Simulation summary

crystal	symmetry	functional	remark	result
cuprous aluminum tetrabromide (CuAlBr₄)	P4̄2c	r²SCAN+rVV10	-	average Bader volume per Cu atom 15.7 Å³; average Bader volume per Al atom 5.4 Å³; average Bader volume per Br atom 36.4 Å³
GaLa₃Se₂	Immm	r²SCAN+rVV10	-	bulk modulus B 65 GPa
In₆Sc₅Y	Immm	r2SCAN	-	single-crystal elastic constant C44 57.8 GPa; single-crystal elastic constant C55 16.0 GPa; single-crystal elastic constant C66 58.6 GPa
Ga₆InAg	Pmm2	r2SCAN	-	real part of the dielectric function at 633 nm -35; dielectric loss factor ε″ at 633 nm wavelength 37
Be₄PtLi	F4̄3m	r2SCAN	-	λ at the reflectance dip 610 nm; minimum reflectance of the dip 33 %
Y2(CO3)2(C2O4)·2H2O	Cmcm	r²SCAN+rVV10	-	splitting of the top two valence bands 0.00 eV
3R-niobium(IV) selenide	R3m	r²SCAN+rVV10	-	σ_abs/V for a small spherical nanoparticle in water at λ = 400–700 nm 6.9 μm²/μm³; σ_abs/V for a small spherical nanoparticle in water at λ = 700–1350 nm 2.9 μm²/μm³
Sc2HfPd3	Cmmm	r2SCAN	-	Fermi-level density of states g(EF) in the presence of SOC 0.72 per eV per atom
C₁₆H₂₄N₂NiO₁₀S₂	P1̄	r²SCAN+rVV10	-	heat of formation -0.4 eV/atom
AlPd₄MgSc₂	P4/mmm	r2SCAN	-	g(EF) 0.51 per eV per atom
Zn₂CoBaGe	P4/mmm	r2SCAN	-	barium site moment 0.07 μ_B; cobalt site moment 0.78 μ_B
Ga₂AuY₅	I4/mcm	r2SCAN	-	number of electrons in occupied 4d states per Y atom 2.0; EF-referenced center of mass of the occupied Y 4d partial DOS -1.57 eV; number of electrons in occupied 5d states per Au atom 9.5; EF-referenced center of mass of the occupied Au 5d partial DOS -4.79 eV; number of electrons in occupied 4s states per Ga atom 1.1; EF-referenced center of mass of the occupied Ga 4s partial DOS -6.36 eV
ZnFeY₃	C2/m	r2SCAN	-	average volume per atom 25 Å^3/atom
C₁₇H₁₆Br₂N₂	P2₁	HSE06	-	calculated smallest valence-to-conduction band separation at the same k-point 4.31 eV; calculated band gap including spin-orbit coupling 4.30 eV
ZnBa₂B₂S₆	C2/m	r2SCAN	-	unsigned quadrupole coupling constant (QCC) of Zn 32.8 MHz; highest NQR transition frequency for Zn 9.81 MHz; zz component of the B electric-field-gradient tensor in its principal axis system 2.49 ×10²¹ V/m²; B-site field-gradient asymmetry parameter 0.14; unsigned quadrupole coupling constant (QCC) of B 2.44 MHz; highest NQR transition frequency for B 1.22 MHz
plutonium(III) orthophosphate monazite	-	r²SCAN+U	-	heat of formation -3.2 eV/atom
LaSrTeSe	R3m	r²SCAN+rVV10	-	plasma energy 3.35 eV; RMS Fermi velocity 5.32 ×10⁵ m/s; electrical resistivity times electron MFP 24.2 ×10⁻¹⁶ Ω m²; lowest Drude plasma frequency 3.05 eV; largest principal value of ωp 3.50 eV; figure of merit ρλ along the optimal transport axis 22.7 ×10⁻¹⁶ Ω m²
Nb₂Tl₄S₁₁	P1̄	r²SCAN+rVV10 shifted to the HSE06 gap	-	index of refraction at 43° to the a-axis for a wavelength of 589 nm 3.19; principal refractive index at 589 nm (axis inclined 49° to c) 3.33; n (λ = 589 nm, E along another direction 49° from c) 3.53
half-Heusler IrHfSb	-	r2SCAN	-	distance to the convex hull 0.0 meV/atom; E_coh per atom 6.39 eV/atom; mass per unit volume 13.09 g/cm^3; DFT+SOC formation energy -1.039 eV/atom
FeRh3	Cmmm	r2SCAN	-	plasma energy 6.02 eV; RMS Fermi velocity 4.38 ×10⁵ m/s; electrical resistivity times electron MFP 6.71 ×10⁻¹⁶ Ω m²; lowest Drude plasma frequency 5.14 eV; largest principal value of ωp 7.29 eV; figure of merit ρλ along the optimal transport axis 4.94 ×10⁻¹⁶ Ω m²
KAsO3	P-1	r2SCAN	-	average Bader volume per K atom 20.4 Å³; average Bader volume per As atom 8.3 Å³; average Bader volume per O atom 18.6 Å³
Au8Zn2Al	C2/m	r2SCAN	-	zz component of the Zn electric-field-gradient tensor in its principal axis system -3.74 ×10²¹ V/m²; Zn-site field-gradient asymmetry parameter 0.81; unsigned quadrupole coupling constant (QCC) of Zn 11.0 MHz; highest NQR transition frequency for Zn 3.01 MHz; zz component of the Al electric-field-gradient tensor in its principal axis system 2.16 ×10²¹ V/m²; Al-site field-gradient asymmetry parameter 0.83
RuAcLiH₆	P6̄m2	r2SCAN	-	electron DOS effective mass 2.3 m0; electron effective density of states (Nc) at room temperature 8.5e+19 per cm³; energy of the next conduction band above the lowest one 2.34 eV; mh* 1.9 m0; density of states effective mass of holes 3.7 m0; valence band effective density of states Nv at room temperature 1.8e+20 per cm³
Ni₂MoV	P4/mmm	r2SCAN	-	unsigned quadrupole coupling constant (QCC) of Mo 0.514 MHz; highest NQR transition frequency for Mo 0.154 MHz; zz component of the Ni electric-field-gradient tensor in its principal axis system -0.43 ×10²¹ V/m²; Ni-site field-gradient asymmetry parameter 0.14; unsigned quadrupole coupling constant (QCC) of Ni 1.69 MHz; highest NQR transition frequency for Ni 0.847 MHz
LiK₂OCl	P4/mmm	r2SCAN	-	me* (∥ ab) 0.46 m0; effective electron mass in the c direction 0.52 m0
In₃CsF₁₀	Pmma	r2SCAN	-	average partial charge on cesium by Bader partitioning 0.94 e; average partial charge on indium by Bader partitioning 2.24 e; average partial charge on fluorine by Bader partitioning -0.77 e
C₁₅H₁₃N₃O₂S	P1̄	r²SCAN with spin–orbit coupling	-	VB spin splitting 0.00 meV; linear spin-splitting coefficient for holes 0.00 eV Å; SOC-induced conduction-band spin splitting 0.00 meV; spin-splitting strength α in the conduction band 0.00 eV Å
Zn₂Rb₃Cs₃O₅	Cm	r2SCAN	-	splitting of the top two valence bands 0.00 eV
CaGa2VO6	C2/c	r²SCAN+U	-	zz component of the Ca electric-field-gradient tensor in its principal axis system 3.56 ×10²¹ V/m²; Ca-site field-gradient asymmetry parameter 0.51; unsigned quadrupole coupling constant (QCC) of Ca 3.51 MHz; highest NQR transition frequency for Ca 0.731 MHz; zz component of the Ga electric-field-gradient tensor in its principal axis system -2.75 ×10²¹ V/m²; Ga-site field-gradient asymmetry parameter 0.41
UGa₂PbBr₈	P2/m	r²SCAN+U	-	heat of formation -1.1 eV/atom
PtRuV₂	Cmmm	r2SCAN	metallic, and in good metals electrons carry most of the heat	Pugh's ratio B/G 2.00; speed of longitudinal sound waves 5.83 km s⁻¹; transverse sound velocity 3.19 km s⁻¹; mean sound velocity vm 3.56 km s⁻¹; Debye temperature θD 442 K; minimum phonon thermal conductivity 1.2 W m-1 K-1
CaSc2Zr3N6	C2/m	r2SCAN	-	unsigned quadrupole coupling constant (QCC) of Sc 1.17 MHz; highest NQR transition frequency for Sc 0.227 MHz